With r2SCAN+rVV10, we obtain for RuO4 adsorbed on a full inhibitor layer of benzaldehyde (bound by benzaldehyde → benzaldehyde*; 2.2 per nm²) on bare TiN(100) surface (1.78 nm² supercell) a minimum interatomic distance between O of the adsorbed molecule and Ti of the substrate surface of 1.76 angstrom, a height of the precursor Ru atom above the topmost heavy atom of the undisturbed layer of -1.3 angstrom and a Bader net charge of the adsorbate of -2.00 e.